We ran r²SCAN+rVV10 on Mg₂HgZn₂Se₅ (I4̄m2, tetragonal) and found that its electric field gradient (EFG) Vzz at mercury nuclei is -8.21 ×10²¹ V/m² and its asymmetry parameter of the electric field gradient at Hg is 0.00. We ran r²SCAN with HSE06 band edges on a native Ca interstitial (Caᵢ) in ordered Sr₀.₅Ca₀.₅O (I4₁/amd, tetragonal) (in the growth that favours it most) (remark: further charges may be stable) and found that its defect formation energy at mid-gap is 2.53 eV. We ran r²SCAN+rVV10 shifted to the HSE06 gap on KBrCl (C2/m, monoclinic) and found that its Abbe coefficient is 11. When the 197Au Mössbauer parameters of V₃AuC₂ (P6₃/mmc, hexagonal) is calculated with r²SCAN, the quadrupole splitting ΔEQ of Au is -1.74 mm/s, the electric field gradient (EFG) Vzz at gold nuclei is -16.4 ×10²¹ V/m² and the asymmetry parameter of the electric field gradient at Au is 0.00. When the 193Ir Mössbauer parameters of Pa₂Ir₆B (Fm3̄m, cubic) is calculated with r²SCAN, the quadrupole splitting ΔEQ of Ir is -1.83 mm/s, the electric field gradient (EFG) Vzz at iridium nuclei is -11.9 ×10²¹ V/m² and the asymmetry parameter of the electric field gradient at Ir is 0.00. We ran HSE06+SOC on electron transport in Pb₃Ti₂O₇ (I4/mmm, tetragonal) and found that its (S²σ/τ)_max at T = 600 K subject to abs(S) ≥ 100 μV/K is 28 ×10¹⁰ W/(m K² s). When Fm-3m PbF2(111) on P63/mmc WSe2(0001) is calculated with r²SCAN+rVV10 with HSE06 band edges (remark: this method missed its lab check), the CBO (PbF₂ relative to WSe₂) is 1.97 eV. When monolayer Bi2Te3 on Pt(100) is calculated with r²SCAN+rVV10 with HSE06 band edges (remark: the sheet didn't stay whole; this method failed a lab check: a barrier's change between two contacts, against spectra), the φBn is -0.653 eV and the φBp is 1.091 eV. We ran r²SCAN+SOC on Nb₄FeGa (P4/mcc, tetragonal) and found that its magneto-crystalline anisotropy energy density K_MCA is -0.17 MJ/m³ and its magnetic anisotropy ΔE is -0.11 meV per magnetic atom. We ran r²SCAN+rVV10 with dielectric-dependent hybrid r²SCAN band edges on a ZnSnAs₂(100) [I4̄2d]/AlAs(100) [F4̄3m] junction, lattice match 2 (remark: not checked against measurements) and found that its VBO (ZnSnAs₂ relative to AlAs) is 0.76 eV and its CBO (ZnSnAs₂ relative to AlAs) is -0.85 eV. When AgCuF₄ (P2₁/c, monoclinic) is calculated with r²SCAN, the Ag root mean square displacement (1D RMSD) at 0 K is 0.041 angstrom, the Cu root mean square displacement (1D RMSD) at 0 K is 0.043 angstrom and the F root mean square displacement (1D RMSD) at 0 K is 0.068 angstrom. We ran r²SCAN on Mo₂CoB₂ (P4/mbm, tetragonal) and found that its g(EF) is 0.45 per eV per atom.